Simulation summary

When a C atom (in C10H14CuO4; bonded to O and 2 C, and to Mo of the surface; one of 2 alike) of the adsorbed product of the step Cu(acac)2 → Cu(acac)* + acac* on uncovered (110) face of molybdenum (θ = 0.89 nm⁻²) is calculated with r²SCAN ΔSCF on r²SCAN+rVV10 geometries (remark: its lab check passed, but had no case like this; the product may have lower forms), the core-level C 1s binding energy (from the Fermi level, calibrated to one measured line) is 285.96 eV. We ran r²SCAN+rVV10 on initially bare HfO2(-111) (monoclinic phase), 3.1 O/nm² exchanged, 2 Br in for every O out (1.31 nm^2 surface supercell) and found that its mean Bader charge (added Br bonded to 2 Hf) is -0.64 e and its mean Br-Hf bond length (added Br bonded to 2 Hf) is 2.782 Å. When Pt on Ga's site in InGaZnO4 (space group P2/m) (Ga and Zn ordered in rows, charge 0, spin 1/2, about Cs symmetry, nucleus: Zn with 4 O at 1.98 to 2.01 Å, 3.11 Å from the atom with the most spin, mean of 2 alike) is calculated with HSE06 hybrid DFT, the quadrupole coupling eQVzz/h of ⁶⁷Zn is 6.23 MHz, the field-gradient asymmetry η is 0.70, the net spin on the atom (in its Voronoi cell) is 0.012 electrons, the net s spin on the atom (in its PAW sphere) is -0.001 electrons, the net p spin on the atom (in its PAW sphere) is -0.001 electrons and the net d spin on the atom (in its PAW sphere) is 0.006 electrons. We ran r2SCAN meta-GGA on Se on Si's site next to interstitial N in diamond cubic Si (space group Fd-3m) (charge +1, Cs symmetry, local vibrational mode: the 2nd highest of 3) and found that its isotope shift of the harmonic wavenumber (¹⁵N in place of ¹⁴N at the defect's N) is -13.9 cm-1 and its isotope shift of the harmonic wavenumber (³⁰Si in place of ²⁸Si at a Si 1.73 Å from the defect's N) is -6.2 cm-1. We ran rev-vdW-DF2 with HSE06 band edges on a Ge_Ti center in rhombohedral PZT 50/50 (Pb2ZrTiO6) (space group R3m) (using elemental reference phases for the atomic chemical potentials) (remark: not checked against measurements) and found that its formation energy with Fermi level in mid gap is 4.63 eV and its most stable charge with Fermi level in mid gap is 0.00 e. When the unimolecular decomposition RuF(CO)2⁻ → F⁻ + Ru(CO)2 in vacuum is calculated with ωB97M-V//ωB97X-D3(BJ) (remark: not checked against measurements; unsure, as CCSD(T) disagrees), the dissociation energy at 0 K is 3.89 eV. When bis(ethylcyclopentadienyl)ruthenium adsorbed on a full inhibitor layer of bis(dimethylamino)dimethylsilane (bound by SiMe2(NMe2)2 + H* → SiC4H12N* + C2H7N; 2.3 per nm²) on hydroxylated m-ZrO2(-111) with 4.5 bridging OH/nm² (1.33 nm² supercell, gas pressure 10 Pa) is calculated with transition-state theory on ωB97M-V//r²SCAN+rVV10 (remark: not checked against measurements; the reference layer relaxed to a lower form; with estimated vibrations), the log10 of the equilibrium fractional coverage by the intact molecule, ignoring reactions (250 °C) is -8.8. When a 3-atom W cluster on α-cristobalite SiO2(101) with 4.9 NH2 per nm² (lowest form found, unreacted with the surface) is calculated with r²SCAN+rVV10 (remark: this method missed its lab check; rests on an intact structure that is metastable against reacting with the surface; the surface is metastable, as it has a lower form), the energy per atom relative to the bulk metal is 4.78 eV and the binding energy per atom against free atoms (positive if bound) is 3.57 eV. When the gas-phase reaction In(iPr-fmd)3 + H2O → In(OH)(iPr-fmd)2 + HiPr-fmd (iPr-fmd: N,N'-diisopropylformamidinato) is calculated with ωB97M(2)//ωB97M-V (remark: not checked against measurements; the saddle lies below the separated products; the reactants first form a complex; the barrier from the reactants' complex may be much higher), the activation enthalpy at 298 K (one step, from separated reactants) is -31.5 kJ/mol. We ran r²SCAN-D4//ωB97X-D3(BJ) on the gas-phase dissociation AlCl2(Me-amd) → AlCl2 + Me-amd (Me-amd: N,N'-dimethylacetamidinato) (remark: not checked against measurements) and found that its bond dissociation energy at 0 K is 5.05 eV. We ran CCSD(T)//ωB97X-D3(BJ) on the PH⁻ + OH channel of dissociative attachment to PH(OH) in the gas phase (remark: not checked against measurements) and found that its thermochemical threshold energy at 0 K is 2.77 eV. When the gas-phase reaction Te(NH2)2 → Te(NH2) + NH2 is calculated with a collision-limit estimate on CCSD(T)//PBE0-D3(BJ) (remark: not checked against measurements), the log10 of an upper bound on the high-pressure rate constant in s⁻¹ (200 °C) is -7.0, the log10 of an upper bound on the high-pressure rate constant in s⁻¹ (300 °C) is -2.6 and the log10 of an upper bound on the high-pressure rate constant in s⁻¹ (400 °C) is 0.4. We ran PBE0-D3(BJ) on the gas-phase reaction Hf(NMe2)3(NEtMe) → Hf(NMe2)3 + NEtMe and found that its Hf-N distance to the leaving ligand in the reactant is 2.034 Å, its total Wiberg-Mayer bond order to the leaving ligand is 0.97, its relaxed force constant of the bond that breaks is 291 N/m, its Bader charge on the leaving ligand in the reactant is -0.61 e and its electronic dissociation energy to unrelaxed fragments is 414 kJ/mol. We ran transition-state theory on r²SCAN+rVV10 on an adsorbed Ru monomer on compressively strained Cu(100) (1.5%, biaxial) (remark: not checked against measurements; the prefactor is assumed, and may be tenfold off) and found that its rate per path of exchange with a surface atom (25 °C) is 0.00036 s⁻¹, its rate per path of exchange with a surface atom (100 °C) is 0.59 s⁻¹, its rate per path of exchange with a surface atom (250 °C) is 2800 s⁻¹ and its rate per path of exchange with a surface atom (400 °C) is 300000 s⁻¹. When the Cu_Co substitution at the CSL Σ5 (310)[001] symmetric tilt boundary in CaF2-structured CoSi2 (solute coverage of one atom per 0.89 nm²) is calculated with RPBE (remark: not checked against measurements), the segregation energy from a substitutional site in bulk CoSi2 (negative if bound) (most stable site) is -0.74 eV. We ran HSE06 hybrid DFT on a Pd_Ga center in hexagonal gallium nitride (total magnetic moment 2 μB for q = -1 and 1 μB for q = -2) and found that its mass-weighted displacement ΔQ between the charge states (-1/-2) is 1.53 amu^½ Å and its largest displacement of an atom between the charge states (-1/-2) is 0.14 Å.